First-principles data

We ran r²SCAN on Li2NiCoO4 [Imma] (remark: the magnetic order is undecided) and found that its net moment is 0.12 μB per atom.

We ran r²SCANh on PbLu2ZnO5 [Imm2] and found that its net moment is 0.00 μB per atom.

When CsPbAlO4 [I-4] is calculated with GGA-PBE, the net moment is 0.00 μB per atom.

When tetragonal TlInSe2 [I4/mcm] is calculated with r²SCAN+rVV10, the net moment is 0.00 μB per atom.

When Fe2F5 [P2/m] is calculated with r²SCAN, the net moment is 0.00 μB per atom.

We ran r²SCAN on BaCuBi [P6_3/mmc] and found that its net moment is 0.00 μB per atom.

When Mg6SiSb2Te [P1] is calculated with GGA-PBE, the net moment is 0.00 μB per atom.

When AgCN [R3m] is calculated with r²SCAN, the net moment is 0.00 μB per atom.

We ran r²SCAN on Ta5Re2Ni2C3 [I4/mmm] and found that its net moment is 0.00 μB per atom.

We ran r²SCAN on Cs2YCuSb2 [P-4m2] and found that its net moment is 0.00 μB per atom.

When Cs2AgNbSe4 [I-4] is calculated with r²SCAN+rVV10, the net moment is 0.00 μB per atom.

When Dy3Au3Sb4 [I-43d] is calculated with GGA-PBE (remark: 4f moments left out), the net moment is 0.00 μB per atom.

We ran r²SCAN on SrIr3Sn4 [P4/mmm] and found that its net moment is 0.00 μB per atom.

We ran r²SCAN+rVV10 on AcICl3 [P2_1/m] and found that its net moment is 0.00 μB per atom.

When BeTeO4 [I-4] is calculated with HSE, the net moment is 0.00 μB per atom.

We ran GGA-PBEsol on PaOs2Si2 [I4/mmm] and found that its net moment is 0.00 μB per atom.